{"formula": "bixbyite indium oxide", "sg": "Ia-3", "case": "vacancy-H pair (V_O–H_i), net spin 0 μB at charge +3 and 1 μB at charge +2", "xc": "HISS", "remark": "one charge is never the lowest (negative U); the pair isn't bound at some charges; this method missed its lab check", "E(+3/+2) - E_VBM [eV]": 2.97, "E_CBM - E(+3/+2) [eV]": 0.58}
{"formula": "β-silicon nitride", "case": "Mg atom occupying a Si lattice site (Mg_Si), net spin 1 μB at charge -1 and 0 μB at charge -2", "xc": "HSE", "E(-1/-2) - E_VBM [eV]": 1.40, "E_CBM - E(-1/-2) [eV]": 4.37}
{"formula": "2H-tungsten diselenide", "sg": "P6_3/mmc", "case": "Ir atom occupying a W lattice site (Ir_W)", "xc": "r2SCAN+rVV10 with HSE06 band edges", "remark": "spin-orbit coupling matters here, and is left out; less sure for a partly filled d or f shell", "E(+1/0) - E_VBM [eV]": 0.67, "E_CBM - E(+1/0) [eV]": 0.83, "E(0/-1) - E_VBM [eV]": 0.92, "E_CBM - E(0/-1) [eV]": 0.59}
{"formula": "an adatom of F on the S face on free-standing monolayer MoSSe (Janus 2H)", "xc": "r2SCAN+rVV10", "remark": "such values missed their lab check", "E(+1/0) - E_VBM [eV]": 0.72, "E_CBM - E(+1/0) [eV]": 0.95, "(+1/0) transition level referenced to vacuum [eV]": -5.16, "E(0/-1) - E_VBM [eV]": 1.28, "E_CBM - E(0/-1) [eV]": 0.39, "(0/-1) transition level referenced to vacuum [eV]": -4.60}
{"formula": "Sn on Se's site in free-standing monolayer SnSe (puckered)", "xc": "r2SCAN+rVV10 + spin-orbit coupling", "remark": "one charge is never the lowest in HSE06 (negative U); an unsure charge correction; such values missed their lab check", "E(+2/+1) - E_VBM [eV]": 0.03, "E_CBM - E(+2/+1) [eV]": 1.27, "(+2/+1) transition level referenced to vacuum [eV]": -4.62}
{"formula": "zinc-blende Si0.5Ge0.5", "case": "Hg atom occupying a Si lattice site (Hg_Si), an ordered alloy, net spin 3 μB at charge +1 and 2 μB at charge 0", "xc": "HISS", "remark": "the spin is unsure; this method missed its lab check", "E(+1/0) - E_VBM [eV]": 0.16, "E_CBM - E(+1/0) [eV]": 1.19}
{"formula": "amorphous Si4O5N2 with one added Na atom", "case": "mean over cells' lowest sites", "xc": "r2SCAN+rVV10 on r2SCAN geometries", "remark": "not checked against measurements; a learned potential made the glass; charge or spin leaves the guest in some cells", "E(+1/0) - E_VBM [eV]": 2.71}
{"formula": "Ir_Mo defect in a free-standing 2H-MoTe2 monolayer", "xc": "HSE", "remark": "such values missed their lab check", "E(0/-1) - E_VBM [eV]": 1.15, "E_CBM - E(0/-1) [eV]": 0.42, "(0/-1) transition level referenced to vacuum [eV]": -4.07}
{"formula": "3C-SiC", "sg": "F-43m", "case": "La on C's site", "xc": "r2SCAN with HSE06 band edges", "remark": "not converged with the cell's size; less sure for a partly filled d or f shell; an unsure finite-size correction; a charge may not be stable; this method missed its lab check", "E(+2/+1) - E_VBM [eV]": 1.86, "E_CBM - E(+2/+1) [eV]": 0.37}
{"formula": "an extra Cd atom in amorphous Al2O3", "case": "mean over cells' lowest sites", "xc": "DD-PBE0 on r2SCAN geometries", "remark": "not checked against measurements; a learned potential made the glass", "E(+2/0) - E_VBM [eV]": 4.68}
{"formula": "aluminum arsenide (AlAs)", "case": "Cu atom occupying an Al lattice site (Cu_Al)", "xc": "HSE", "remark": "less sure for a partly filled d or f shell; this method missed its lab check", "E(-1/-2) - E_VBM [eV]": 1.15, "E_CBM - E(-1/-2) [eV]": 0.94}
{"formula": "cubic dysprosium oxide", "case": "Cu interstitial defect (Cu_i)", "xc": "G0W0@r2SCAN + r2SCAN relaxation energies", "remark": "a lower state may be missing; less sure for a partly filled d or f shell; the carriers may be the host's own; the host's gap may be too narrow; not converged with the cell's size; not checked against measurements", "E(+2/+1) - E_VBM [eV]": 1.37}
{"formula": "gallium nitride (GaN)", "case": "H interstitial defect (H_i), net spin 1 μB at charge 0 and 0 μB at charge -1", "xc": "DD-r2SCAN", "remark": "one charge is never the lowest (negative U)", "E(0/-1) - E_VBM [eV]": 2.25, "E_CBM - E(0/-1) [eV]": 1.44}
{"formula": "an adatom of Pt on free-standing monolayer 1T-PtSe2", "xc": "dielectric-dependent range-separated hybrid r2SCAN", "remark": "such values missed their lab check", "E(+1/0) - E_VBM [eV]": 0.67, "E_CBM - E(+1/0) [eV]": 1.80, "(+1/0) transition level referenced to vacuum [eV]": -5.77, "E(0/-1) - E_VBM [eV]": 2.05, "E_CBM - E(0/-1) [eV]": 0.42, "(0/-1) transition level referenced to vacuum [eV]": -4.39}
{"formula": "tetragonal barium titanate", "case": "N atom occupying an O lattice site (N_O), on the 2c site with 2 Ti neighbours at a mean 1.99 Å", "xc": "r2SCAN with HSE06 band edges", "remark": "the perfect host is probably unstable at 0 K; the host's gap is unsure; this method missed its lab check", "E(+2/0) - E_VBM [eV]": 1.34, "E_CBM - E(+2/0) [eV]": 1.97, "E(0/-1) - E_VBM [eV]": 1.48, "E_CBM - E(0/-1) [eV]": 1.82}
{"formula": "monoclinic ZrO2", "sg": "P21/c", "case": "Co on Zr's site, in its lowest form at each charge", "xc": "r²SCAN", "remark": "a doubtful electronic state; not checked against measurements", "E(0/-1) - E_VBM [eV]": 0.61, "pressure derivative of the (0/-1) level position above the valence-band maximum [meV/GPa]": 13, "d[EC − ε(0/-1)]/dP [meV/GPa]": -12}
{"formula": "anatase titanium dioxide", "case": "W atom occupying a Ti lattice site (W_Ti)", "xc": "HSE", "remark": "spin-orbit coupling matters here, and is left out; less sure for a partly filled d or f shell; the host's gap is unsure", "E(+2/+1) - E_VBM [eV]": 3.64, "E_CBM - E(+2/+1) [eV]": 0.04}
{"formula": "adsorbed Au atom (Au_ad) on free-standing monolayer 1T-SnSe2", "xc": "r2SCAN+rVV10 + spin-orbit coupling", "remark": "depends on the cell's size; such values missed their lab check", "E(0/-1) - E_VBM [eV]": 1.17, "E_CBM - E(0/-1) [eV]": -0.09, "(0/-1) transition level referenced to vacuum [eV]": -5.13}
{"formula": "phosphorus atom replacing selenium in a free-standing 1T-HfSe2 monolayer", "xc": "rev-vdW-DF2", "remark": "a shallow level, mostly set by the cell's size; depends on the cell's size; one charge is never the lowest in HSE06 (negative U); such values missed their lab check", "E(0/-1) - E_VBM [eV]": 0.19, "E_CBM - E(0/-1) [eV]": 0.38, "(0/-1) transition level referenced to vacuum [eV]": -5.50}
{"formula": "vanadium on W's site in free-standing monolayer WS2 (2H) under 4% biaxial tension", "xc": "rev-vdW-DF2", "remark": "depends on the cell's size; such values missed their lab check", "E(+1/0) - E_VBM [eV]": -0.27, "E_CBM - E(+1/0) [eV]": 1.28, "(+1/0) transition level referenced to vacuum [eV]": -6.01}
{"formula": "Ag_Mo defect in a free-standing 2H-MoS2 monolayer", "xc": "rev-vdW-DF2", "remark": "such values missed their lab check", "E(+1/0) - E_VBM [eV]": 0.29, "E_CBM - E(+1/0) [eV]": 1.44, "(+1/0) transition level referenced to vacuum [eV]": -5.87, "E(0/-1) - E_VBM [eV]": 1.39, "E_CBM - E(0/-1) [eV]": 0.34, "(0/-1) transition level referenced to vacuum [eV]": -4.77}
{"formula": "corundum-type gallium oxide", "case": "Mn atom occupying a Ga lattice site (Mn_Ga)", "xc": "HSE", "remark": "not converged with the cell's size; less sure for a partly filled d or f shell; a charge may not be stable; the carriers may be the host's own; the host's gap may be too narrow; this method missed its lab check", "E(+2/+1) - E_VBM [eV]": 0.08, "E_CBM - E(+2/+1) [eV]": 4.56}
{"formula": "monoclinic hafnium oxide", "case": "Hf self-interstitial (Hf_i), in its lowest form at each charge", "xc": "r²SCAN", "remark": "not checked against measurements", "E(+3/+2) - E_VBM [eV]": 3.13, "pressure derivative of the (+3/+2) level position above the valence-band maximum [meV/GPa]": -19, "d[EC − ε(+3/+2)]/dP [meV/GPa]": 25}
{"formula": "tetragonal hafnium silicate (HfSiO4)", "sg": "I4_1/amd", "case": "P interstitial defect (P_i)", "xc": "HSE", "remark": "a lower state may be missing; an unsure finite-size correction; the host's gap may be too narrow; this method missed its lab check", "E(+5/+3) - E_VBM [eV]": 2.66, "E_CBM - E(+5/+3) [eV]": 4.55}